Compound; Space group; Functional; Remark; Energy difference ΔE with respect to the Pmmn phase [meV per atom]
Cu2InSn; Pmc21; hybrid DFT (HSE06); doubtful: it includes the strain energy of another functional's geometry; 16.69
orthorhombic Pd3Rh; Pmmm; MS-PBEl; doubtful: it includes the strain energy of another functional's geometry; -64.70
orthorhombic Cu3Mo; Pmmm; mBEEF; doubtful: it includes the strain energy of another functional's geometry; -123.7
cubic InCuAu2; Fm-3m; r2SCAN+SOC; doubtful: it includes the strain energy of another functional's geometry; 25.08
tetragonal NiPt2Ta; I4/mmm; SCAN; doubtful: it includes the strain energy of another functional's geometry; 7.54
monoclinic TlLiO; C2/m; DFT (r2SCAN); doubtful: it includes the strain energy of another functional's geometry; 63.55
cubic CuPt; Pm-3m; vdW-DF3-opt1; doubtful: it includes the strain energy of another functional's geometry; -10.57
rhombohedral Na2CsAs; R3m; LDA (VWN); doubtful: it includes the strain energy of another functional's geometry; 33.06
MgZnO2; R-3m; DFT (PBEsol); -; 0.97
monoclinic CuAu3; P21/m; HSE12s; doubtful: it includes the strain energy of another functional's geometry; -5.54
tetragonal PbCu3; I4/mmm; MS-B86bl; doubtful: it includes the strain energy of another functional's geometry; 79.45
orthorhombic SnAg3; Imm2; SCAN; doubtful: it includes the strain energy of another functional's geometry; 44.85